Q: What does PBE0-D3(BJ)//ωB97X-D3(BJ) give for the gas-phase dissociation NEt2 → NEt + C2H5 (parent molecule: diethylaminyl radical) (remark: not checked against measurements)?
A: The bond strength (BDE, 0 K) is 3.08 eV.